First-principles data

[r²SCAN] (210)-oriented antiperovskite InSc₃C surface [Pm-3m, cubic]: work function = 3.28 eV
[r2SCAN's bands fitted to HSE06's (with spin-orbit coupling)] ZnAlAsS [R3m], temperature: 900, bands: hse06, doping: 20: band gap (+) or band overlap (−) of the band structure used, in HSE06 with SOC = 2.17 eV
[r2SCAN+U] Fe₂MgCu₃O₈ [C2/m, monoclinic]: atomic volume = 10.2 Å³ per atom
[r2SCAN+rVV10] La8Nb7VO32 [P2]: ΔH_f = -3.45 eV/atom
[derived from AMSET without the carriers' screening of phonons (r2SCAN's bands fitted to HSE06's, with spin-orbit coupling), and from the phonons' Boltzmann equation (r2SCAN)] Sn7SiO16 [Immm]: figure of merit zT at 900 K and optimal electron doping, with κ_l scaled from its 300 K value = 0.0398
[GGA-PBEsol] LuRbO₂ [R-3m, rhombohedral], temperature: 300: phonon thermal conductivity κ_ph in the best heat-conducting direction at 300 K (Boltzmann transport, PBEsol functional) = 9.73 W/m-K, average κ_L at 300 K without isotope scattering (PBEsol, phonon BTE) = 8.03 W/m-K, four-phonon scattering fraction for heat-carrying phonons at 300 K (BTE, PBEsol) = 13.8 %, thermal-conductivity-weighted median phonon mean free path Λ_50 at 300 K (Boltzmann transport, PBEsol) = 19.2 nm, lattice thermal conductivity along the a axis at 300 K from the Boltzmann transport equation with the PBEsol functional = 9.73 W/m-K, κ_L along b at 300 K (BTE, PBEsol) = 9.73 W/m-K
[r2SCAN+rVV10] SnZnF₄ [Cmc2₁, orthorhombic]: volumetric mass density = 5.17 g/cc, energy relative to the most stable decomposition products = 21 meV/atom, cohesive energy E_c = 3.96 eV/atom
[HSE06+D3] germanium disulfide [Ibam, orthorhombic]: net magnetization = 0.00 Bohr magnetons per atom
[r2SCAN+rVV10] Ba2YCu3O7 [Pmmm]: largest local moment = 0.40 μB, saturation magnetic polarisation J_s = 0.00 T, magnitude of the spin polarization at the Fermi level = 0.00 %, magnetic energy difference ΔE = E_other − E_FM (lowest-energy other order) = -25 meV per magnetic atom
[G₀W₀@r2SCAN, with spin-orbit coupling where it matters, averaged at 300 K, over all directions] Hf₇Ca₂O₁₆ [R-3, rhombohedral]: ⟨m_h*⟩ (G₀W₀) = 4.25 m_e
[r2SCAN+rVV10] LuTlS₂ [R-3m, rhombohedral]: atomic volume = 24.6 Å³ per atom
[r²SCAN] GaCdGd [P-62m, hexagonal]: ΔH_f = -0.57 eV/atom
[PBE0] lithium hexafluoroplumbate [P-31m, trigonal]: ΔH_f = -2.51 eV/atom
[r²SCAN] (130)-oriented Al₄Au₃Th₂Si₂ surface [Cmmm, orthorhombic]: work function = 3.35 eV
[r²SCAN] Al₇Au₄Sc₃ [C2/m, monoclinic]: frequency of the highest optical mode at q = 0 neglecting LO–TO splitting = 358 1/cm, frequency of the lowest-lying optical mode = 62 1/cm, in-phase vibration frequency of Sc and its periodic replicas = 174.6 1/cm
[r2SCAN+rVV10] MgAg₂SiSe₄ [I-4, tetragonal]: shear modulus = 12 GPa, Young's modulus = 35 GPa